1. normal spinel zinc orthostannate (Fd-3m, cubic): HSE06@PBE computed lowest direct band-gap energy E$_{dir}$ 2.178 eV
2. Mg$_{2}$InAl$_{3}$O$_{8}$ (R-3m, rhombohedral), under biaxial strain of -1.5% in the (10-10) plane: DFT (PBEsol) E$_{strain}$ 5.335 meV/atom, mean in-plane normal stress in the tension-positive convention -5.281 GPa
3. MgPt (R-3m, rhombohedral): DFT (PBEsol) density of electronic states g(E) within roughly 0.2 eV on either side of the Fermi level 0.455 states/eV per atom, mean carrier speed at the Fermi energy 7.922 10⁵ m/s, relative total energy (P213 phase taken as zero) 125.1 meV/atom
4. Cd$_{5}$HgS$_{6}$ (P3m1, trigonal), with the lattice vectors of Cd$_{5}$HgSe$_{6}$: LAK computed lowest direct band-gap energy E$_{dir}$ 1.062 eV